Ge(100)-(2×1), with one Cl on each dimer atom, after adsorbing 0.8 O per nm², removal of one surface atom as GeCl(g), 1.28 nm² cell / HSE06//r2SCAN+rVV10 (remark: not checked against measurements; a rebuilt layer, which a real surface needn't reach; an upper bound) / lowest-energy removal cost among the sites examined, any ligands taken off the surface: 4.02 eV
IGZO (space group P2/m, no. 10), interstitial H complexed with substitutional N on the O site, with an ordered cation distribution, O site with local environment 2 Ga + 2 Zn, mean neighbour distance 2.03 Å, net spin moment 1 μB when the charge is +1 and 0 μB when it is 0, in a metastable geometry when it is +1 / HISS (remark: one charge is never the lowest (negative U); the pair isn't bound at some charges; such values missed their lab check) / vertical emission energy for radiative capture of an electron by the defect in charge state +1: 1.37 eV / vertical valence-band-to-defect transition energy, initial charge +1: 2.67 eV
substitutional Cl on the Si site at the Si-terminated NiSi₂(111)/Ta-terminated WC-type TaN(0001) coincidence interface, Si-site substitutional solute 1.4 Å off the interface plane, 1 solute per 0.88 nm², 7:12 surface-cell ratio, 10.9° in-plane rotation, TaN under -1% and -1% strain / DFT-r2SCAN (remark: not checked against measurements; an idealized interface, with no sites tried inside the TaN; the solute relaxes over 1 Å off that site) / solute segregation energy, referenced to a substitutional site in bulk NiSi₂ (negative values favour segregation): -0.58 eV
O vacancy with 2 H atoms added near the interface between orthorhombic HfO₂(100) and amorphous SiO₂, at a depth of 0.3 Å in orthorhombic HfO₂, measured from interface 1 / DFT-HSE06 (remark: one site in one model; the passivant doesn't stay bonded at the defect; includes a wider rearrangement of the stack; its depth differs with its charge; this method missed its lab check) / thermodynamic transition level (+4/+2) with respect to the valence band maximum of orthorhombic HfO₂: 2.98 eV
niobium phosphide (space group I4₁md, no. 109), (001) cleavage, structure type: NbAs, bulk layer spacing at the cut: 1.91 Å, terminations of the two faces: Nb/P / DFT-r2SCAN (remark: r2SCAN probably overstates the clean faces' magnetism) / normal traction Tn at rigid opening δ = 0.15 Å: 17.2 GPa / normal traction Tn at rigid opening δ = 0.3 Å: 27.5 GPa / normal traction Tn at rigid opening δ = 0.45 Å: 32.1 GPa / normal traction Tn at rigid opening δ = 0.6 Å: 33.1 GPa / normal traction Tn at rigid opening δ = 0.8 Å: 31.2 GPa / normal traction Tn at rigid opening δ = 1.05 Å: 26.2 GPa
a-SiO₂ surface, OH coverage 4.1 nm⁻², reaction O-H* + O-Co(iPr-amd)* → (O)2Co* + HiPr-amd (later ligand exchange; following O-H* + Co(iPr-amd)2 → O-Co(iPr-amd)* + HiPr-amd; the grafted Co is bonded to one O of the surface; iPr-amd = N,N'-diisopropylacetamidinato), 1.45 nm² surface cell / r2SCAN+rVV10 (remark: this method missed its lab check on barriers; a spin crossing wasn't calculated; may be largely strain; one patch of a glass that a learned potential made; the reference surface isn't in its lowest form) / Ea from the start of the path: 0.03 eV / reverse activation barrier measured from the adsorbed final state: 0.76 eV / overall energy barrier including desorption (largest rise from any state to a later one): 2.31 eV
amorphous In-Ga-Zn-O (In:Ga:Zn = 2:1:3), In atom (bonded to 6 O at 2.15 to 2.37 Å), no defects, quench #5 / LAK on r2SCAN geometries (remark: such values missed their lab check, which had only other elements; a learned potential made the glass) / ¹¹⁵In quadrupolar coupling constant C_Q: 77 MHz
amorphous In-Ga-Zn-O (In:Ga:Zn = 1:3:2), O atom (bonded to 1 In, 1 Ga and 1 Zn at 1.95 to 2.10 Å), no defects, quench #8 / LAK on r2SCAN geometries (remark: such values missed their lab check; a learned potential made the glass) / C_Q (e²qQ/h) of ¹⁷O: 4.56 MHz
h-boron nitride, substitutional O on the N site complexed with substitutional Al on the B site, at the measured lattice, charge 0, spin 1/2, about Cs symmetry, nucleus: Al with 3 N at 1.78 to 2.26 Å and 1 O at 1.88 Å, part of the defect, 2.34 Å from the atom with the most spin / DFT-HSE06 (remark: the isotropic part lacks core polarization) / aluminum-27 A-tensor principal value closest to zero: 478 MHz / intermediate-magnitude principal component of A(²⁷Al): 482 MHz / largest-magnitude principal value of the ²⁷Al hyperfine tensor: 573 MHz
initially bare Al(110), then modified (added O: 1.1 per nm²), recoil ejection of AlO from the surface, kick along the outward normal to the group AlO as a whole with ligands that it shared with its neighbours, which has 6 Al-Al and 2 O-Al bonds to the surface and whose Al lies 0.43 Å below the highest atom, 0.90 nm² cell at 0 K, one trajectory after a recoil of 6.105 eV / r2SCAN molecular dynamics / PE gain (t = 103.42 fs): 2.89 eV / PE gain (t = 127.47 fs): 3.15 eV / PE gain (t = 186.27 fs): 3.72 eV
elementary step Si₃H₈* → SiH₃SiHSiH₃* + H* on δ-phase Ni₂Si(100) in the b < a < c axis setting (Ni termination) with Cl pre-adsorbed at 5.7 per nm², surface cell area 1.05 nm² / harmonic transition-state theory on RPBE//rev-vdW-DF2 (remark: an adsorbed state may be short-lived; it may split as it lands) / decadic logarithm of the forward rate coefficient in s⁻¹ at 200 °C: 5.4 / decadic logarithm of the forward rate coefficient in s⁻¹ at 300 °C: 6.7 / decadic logarithm of the forward rate coefficient in s⁻¹ at 400 °C: 7.5
Ru(101̄0) with 1.1 F/nm² on the terrace, etch step *RuO3 + *F → RuO3F(g) (the Ru is an adatom, and takes F from the terrace), 0.92 nm² surface cell / RPBE//r2SCAN+rVV10 (remark: not checked against measurements; its electronic state is in doubt; r2SCAN+rVV10's magnetism here may be an artefact; the initial surface has a lower form) / energy of reaction to the adsorbed products, desorption energy not included: 0.08 eV
rutile TiO2 (space group P42/mnm), Tc on Ti's site, charge -1, spin 1, about D2h symmetry, nucleus: Ti with 6 O at 1.86 to 2.05 Å, 2.84 Å from the atom with the most spin, mean of 2 alike / DFT-HSE06 / spin density integrated over the atom's Voronoi cell: -0.038 electrons / local p-channel spin population (PAW-sphere projection): -0.001 electrons / integrated d spin density inside the atomic PAW sphere: -0.038 electrons
hydroxylated α-Al₂O₃(0001), with 15.3 bridging OH per nm², reaction O-H* + GeMe4 → O-GeMe3* + CH4 (first ligand exchange), 1.37 nm² supercell / RPBE//r2SCAN+rVV10 (remark: r2SCAN+rVV10 missed its lab check on barriers) / ΔE‡ relative to the adsorbed reactants: 3.21 eV / TS energy relative to isolated reactants: 3.48 eV / E(TS) − E(adsorbed products): 1.82 eV / overall energy barrier including desorption (largest rise from any state to a subsequent one): 3.48 eV
bare monoclinic ZrO2(-111), ordered monolayer of the sulfonic acid C4H10O3S (R-SO3H → RSO3* + H*, R = butyl, H* on a surface anion) / rev-vdW-DF2 (remark: this kind of calculation missed its lab check) / coverage Γ with the lowest energy per adsorbed molecule (2.25 or 4.51): 2.25 molecules/nm²
ruthenium monosilicide (space group Pm3̄m, no. 221), Zn dissolved, chemical-potential range limited by precipitation of the pure elements or by vacancies forming spontaneously, without other compounds as competing phases / optB86b-vdW on r2SCAN geometries (remark: the same calculation in r2SCAN missed its lab check; may not be converged with the cell's size; this route is in doubt) / Ru-rich equilibrium activation enthalpy of diffusion via V_Si, with its most stable site as the zero of energy: 1.99 eV / equilibrium activation energy for diffusion by the Si vacancy mechanism, relative to its most stable site (Si-rich limit): 2.59 eV